First-principles data

When GeSi₃O₈ in Cmmm (biaxially strained by +0.8% in the (001) plane) is calculated with LDA, the mean electron effective mass is 0.48 electron masses.

We ran PET-OMAD-S (machine-learned potential) on Al₃PAs₂ in Imm2 and found that its bulk modulus is 72 GPa.